First-principles data

When NbSi2 in P6/mmm is calculated with MACE-MPA-0 (machine-learned potential), the energy per atom referenced to the P6422 structure is 510.9 meV/atom.